Calculated properties

rearranged bare monoclinic HfO₂(001) after adsorption of 5.7 HCl/nm², reaction HCl(g) → HCl(surface, split or whole), 1.05 nm² surface cell
functional: RPBE//r²SCAN+rVV10
remark: not checked against measurements; a rebuilt layer, which a real surface needn't reach
integral reaction energy at this coverage, averaged from zero coverage: -0.75 eV
mean energy change of the reaction on going from 2.8 nm⁻² to this coverage: -0.26 eV

isolated system of two neutral nickel atoms, lowest state found, classical two-body scattering using the repulsive portion of V(R), COM collision energy
functional: scalar-relativistic r²SCAN
remark: not checked against measurements
diffusion cross section at 100 eV: 3.23 Å²
diffusion cross section at 300 eV: 2.03 Å²
diffusion cross section at 1000 eV: 1.08 Å²
diffusion cross section at 3000 eV: 0.572 Å²